DFT results

According to MACE-MPA-0+D3(BJ) (machine-learned potential), GaAs5Se6Te3 (No. 156) ((0001) plane strained biaxially by -1.5%) has a strain energy per atom of 2.717 meV per atom and a direction-averaged in-plane stress σip (positive for tension) of -1.254 GPa.